Computed values

- Nb2Ta5Ti (I4/mmm), neutral Nb on the Ta site (Nb_{Ta}) (next to 8 Ta), 32-atom supercell, referenced to the pure elements: DFT-r2SCAN formation energy -0.04 eV
- AlGa3N2Sb2 (P1), neutral missing Ga atom (v_{Ga}) (site 1 of 6), 32-atom supercell, referenced to the pure elements: PET-OMat-S (machine-learned potential) formation energy 0.93 eV
- Rb2K4SbBi (P-6m2), Sr-on-Rb substitution (Sr_{Rb}) (next to 3 Bi and 6 K), x_Sr = 25%: DFT-HSE06 calculated gap between filled and empty levels 0.000 eV
- NiCoGe4 (Fmmm), Si-on-Ge substitution (Si_{Ge}), site fraction 1/16: DFT (LDA) density of states within about 0.4 eV of the Fermi level 0.390 states/eV per atom
- Mn2Nb Laves phase, neutral missing Mn atom (v_{Mn}) (site 1 of 2), 36-atom supercell, Nb-rich conditions: OFR2 (remark: doubtful: it includes the strain energy of another functional's geometry) formation energy 2.33 eV
- SnSSe, freestanding sheet: DFT-PBEsol electron affinity 5.22 eV
- InAsSnS (R3m): SevenNet-l3i5 (machine-learned potential) volume 28.3 Å³/atom
- Ni3Se4O10Cl2 (C2/m), neutral O vacancy (site 1 of 3), 38-atom cell: r²SCANh (remark: not the ground state) calculated widest gap near the Fermi level 2.518 eV, calculated gap between filled and empty levels 2.518 eV, net spin moment of the cell 12 μB, largest spin moment on one atom 1.725 μB
- Sn2Ca3O7 (Cmc21): DFT-PBEsol formation energy -2.47 eV/atom
- Nb3HfO6 (R-3), Se-on-O substitution (Se_{O}) (3-fold site), site fraction 1/24: DFT-HSE06 (remark: doubtful: two programs disagree under PBEsol) substitution energy 4.63 eV
- Ni3Au3InSn5 (P3m1), neutral Ni vacancy (site 2 of 3), 36-atom cell: DFT-r2SCAN mean outward shift of the defect site's first shell of neighbours -0.029 Å, largest shift of a host atom 0.052 Å
- FeNb6As2 (P-62m), (10-10) face, 6.1 Å slab: DFT-r2SCAN work function 4.23 eV